First-principles data

Task: estimate the r2SCAN result for a Ga atom (bonded to 4 O; 3.81 Å from the defect) at interstitial H (charge -1; as a hydroxyl; nearest metals Zn at 2.3 Å, Zn at 2.5 Å, In at 2.5 Å, In at 2.8 Å and Ga at 3.0 Å) in amorphous multicomponent oxide with In, Ga and Zn cations in a mole ratio of 3:1:1 (remark: such values missed their lab check; a learned potential made the glass; metals trap two of the electrons, and in HSE06 such forms are almost never as stable as charge +1; includes a lasting rearrangement of the glass).
Answer: ⁷¹Ga NMR quadrupolar coupling parameter C_Q -9.9 MHz and ηQ 0.51

Task: estimate the ωB97M-V//ωB97X-D3(BJ) result for gaseous Zr(OiPr)2 (name: diisopropoxozirconium) (remark: a ground state's spin is unsure; spin-contaminated).
Answer: Zr 5s contribution to the hole orbital after ionisation without geometry relaxation 56 %, Zr 4d contribution to the hole orbital after ionisation without geometry relaxation 38 %, residual weight of the vertically ionized orbital after projecting out the occupied free-atom shells 5 % and √⟨r²⟩ of the orbital emptied upon vertical ionization 1.8 angstrom